Calculations on the (112̄0) surface of trigonal Y₃AsS₂ in P3̄m1, #164 (3.9 Å thick film) with DFT-LDA (remark: doubtful) yield a density of electronic states g(E) within roughly 0.2 eV on either side of the Fermi level of 0.739 states/eV per atom.
Calculations on the (101̄0) surface of hexagonal Mg₂Tl in P6̄2m, #189 (21.1 Å thick film) with rVV10+SOC yield a density of electronic states g(E) within roughly 0.2 eV on either side of the Fermi level of 0.392 states/eV per atom.
With HISS, we obtain for the (100) surface of Ti4Co in I4/m (10.5 Å film) a density of electronic states g(E) within roughly 0.2 eV on either side of the Fermi level of 0.631 states/eV per atom.
With r2SCAN+rVV10, we obtain for rhombohedral Mg₂In₃ in R3̄m, #166 a density of electronic states g(E) within roughly 0.2 eV on either side of the Fermi level of 0.364 states/eV per atom.